First-principles data

With r2SCAN with HSE06 band edges, we obtain for Hf on Zn's site in wurtzite ZnO (P63mc) (remark: further charges may be stable) a donor level (1+/0) above E_v of 2.49 eV. With r2SCAN + spin-orbit coupling, we obtain for Fe5Sn (P-3m1, trigonal) a MAE density of 1.37 MJ/m³, a magnetic anisotropy energy (MAE) of 0.14 meV per magnetic atom, an anisotropy field of 1.8 T, a hardness parameter κ of 0.68 and a theoretical maximum energy product of 750 kJ/m³. Calculations on 193Ir Mössbauer spectroscopy of BaIr2Si2 (Fddd, orthorhombic) with r2SCAN yield an Ir quadrupole splitting of -2.29 mm/s, a V_zz(Ir) of -13.5 ×10²¹ V/m² and a η of the EFG at Ir of 0.80. With r2SCAN with HSE06 band edges, we obtain for interstitial Ge in pseudowollastonite-type BaGeO3 (C2/c) (in the growth that favours it most) (remark: further charges may be stable) a defect formation energy at mid-gap of 0.78 eV. With r2SCAN+rVV10 with HSE06 band edges, we obtain for Pbca ZnSb(010) on C2/m BiSe2(100) a VBM of ZnSb relative to BiSe2 of 0.47 eV and a CBM of ZnSb relative to BiSe2 of 0.34 eV. With r2SCAN+rVV10 and r2SCAN, we obtain for C14H10O6U (C2/m, monoclinic) a polaron mass for holes of 9.7 m₀. With r2SCAN, we obtain for Hf2CoIr (P4/mmm, tetragonal) a V_zz(Hf) of -0.81 ×10²¹ V/m², a Hf quadrupolar coupling magnitude of 65.9 MHz and a max. NQR freq. (Hf) of 14.1 MHz. With r2SCAN, we obtain for Fe2GaAl (P4/mmm, tetragonal) an average Bader charge of Fe of -0.39 e, an average Bader charge of Ga of -0.41 e and an average Bader charge of Al of 1.20 e.